Simulation summary

Task: estimate the DFT-PBE result for the (100) surface plane of In2GaAs3 (space group Imm2) (film thickness 4.3 Å).
Answer: ionization potential (IP) 5.13 eV

Q: What does PET-OMat-S (machine-learned potential) give for NaGaTe2 (space group I4/mcm)?
A: The cell volume per atom is 29.6 Å3/atom.

Q: What does DFT-PBE give for a thin film exposing the (11-20) face of PdAu (≈7-Å-thick layer, film plane {110} in the underlying cubic frame, outermost Pd exchanged for Ag) (remark: doubtful)?
A: The DOS near E_F (about ±0.2 eV) is 0.388 states/eV per atom.

Q: What does MACE-MPA-0 (machine-learned potential) give for NiHgAl4 (space group R-3m)?
A: The elastic stiffness coefficient c44 is 36.15 GPa.

Q: What does DFT (LDA) give for the (11-20) surface of SnGeSeTe (space group R3m) (4.2 Å film)?
A: The γ_surf is 0.34 J m⁻².

Q: What does DFT-PBE give for Tl9SbAs2S9 (space group P3m1)?
A: The direction-averaged hole mass m_h (harmonic mean) is 1.063 m₀ and the alloy formation enthalpy from the R3m parent compounds Tl3AsS3 and Tl3SbS3 is 1.130 meV per atom.

Q: What does DFT-HSE06 give for a Sn atom occupying an Al lattice site (next to 2 P and 2 Sb) in Al3PSb2 (space group Cm) (site fraction 1/15)?
A: The maximum spin magnetic moment on a single atom is 0.161 μB.

Task: estimate the r2SCAN+rVV10 result for the (100) surface plane of rutile VO2 (film thickness 11.4 Å) (remark: doubtful: it includes the strain energy of another functional's geometry).
Answer: γ_surf 1.00 J m⁻²